Computed values

- Sc4As3Te (Cmmm): r²SCAN+SOC electronic DOS in a window of about ±0.4 eV centered on the Fermi energy 0.292 states/eV per atom
- B-ditantalum pentoxide, Ir at the Ta position, doped with 12.5% iridium: DFT-HSE06 calculated largest eigenvalue gap in the neighborhood of the Fermi level 1.548 eV, calculated HOMO-LUMO energy gap ΔEHL 1.547 eV, M_tot per cell 2 μ_B, largest atomic spin magnetic moment 0.951 μ_B; vs expt.: Ta2O5 (phase not stated): band gap = 4.0 eV (n-type)
- CrIr2Zn (P4/mmm), neutral Cr vacancy defect, 32 atoms per supercell: DFT-r2SCAN electronic DOS in a window of about ±0.4 eV centered on the Fermi energy 0.725 states/eV per atom
- Rh3Cu (I4/mmm): PET-OMat-S (machine-learned potential) C44 119.9 GPa, Voigt-Reuss-Hill Poisson ratio ν_VRH 0.323, polycrystalline longitudinal sound velocity 5.433 km s⁻¹, polycrystalline transverse sound velocity 2.776 km s⁻¹, Debye temperature from elastic constants 387.8 K
- HfTa5C5 (C2/m): DFT-r2SCAN electronic DOS in a window of about ±0.4 eV centered on the Fermi energy 0.306 states/eV per atom
- Mn4CrO8 (C2/m), Co at the Mn position (site 2 of 3), substitution level 1/8: DFT-r2SCAN (remark: not the ground state) electronic DOS in a window of about ±0.4 eV centered on the Fermi energy 0.120 states/eV per atom, degree of spin polarisation around EF -5.89 %, M_tot per cell 33.77 μ_B, largest atomic spin magnetic moment 4.206 μ_B
- WMo4S10 (Cm), sheet, 2 layers: optB88-vdW calculated E_gap 1.16 eV; vs expt.: Mo0.8W0.2S2 (alloy): optical gap = 1.82 eV (band-gap emission energy, mechanically exfoliated monolayer, photoluminescence)
- Cs3Rb2I5, (100) film, about 8 Å thick ({211} on the underlying cubic axes), with Tl for the outermost Cs: DFT-HSE06 electron affinity (EA) 3.02 eV
- Pd6Au5Al (Immm), (001) surface, 18.7 Å film: DFT-PBEsol electronic DOS in a window of about ±0.2 eV centered on the Fermi energy 0.422 states/eV per atom
- ScVFe2 (P4/mmm), (110)-oriented surface, d_slab = 6.2 Å: DFT-r2SCAN (remark: doubtful) γ_surf 1.61 J m-2
- cubic potassium bismuthate (Pn-3), neutral O vacancy defect (2-fold site), 60 atoms per supercell: DFT-HSE06 calculated largest eigenvalue gap in the neighborhood of the Fermi level 1.484 eV, calculated HOMO-LUMO energy gap ΔEHL 0.402 eV; vs expt.: undoped KBiO3 (phase not stated): band gap = 2.04 eV
- Mo3Ru5 (P-6m2), (11-20) surface, 5.5 Å film: HISS electron work function 4.51 eV
- V2Se3 (C2/m), atomically thin sheet, 2 layers thick: rev-vdW-DF2 electron work function 5.16 eV
- Ti2MnPt2PdAl2 (P-4m2), neutral Pt vacancy defect (next to 4 Al, 4 Pd and 4 Ti), 32 atoms per supercell: GAM electronic DOS in a window of about ±0.4 eV centered on the Fermi energy 0.553 states/eV per atom
- CsNaLi4Bi2 (P3m1): PET-MAD-S 1.6+D3(BJ) (machine-learned potential) (remark: doubtful: the cell and its end members may not have kept one structure) E_mix (ref. CsNa5Bi2 and CsLi5Bi2, both P3m1) 1.332 meV atom⁻¹
- Ti3NbIr4Co4 (Imm2): DFT-HSE06 electronic DOS in a window of about ±0.4 eV centered on the Fermi energy 0.417 states/eV per atom